rev-vdW-DF2 run on SSe5Ti2V [P3m1], +1.5% shear, axes [11-20] and [1-100] finished: average nearest-neighbor distance = 2.498 Å, shortest S–neighbor distance in the first coordination shell = 2.368 Å, maximum first-shell S–neighbour separation r_max = 2.381 Å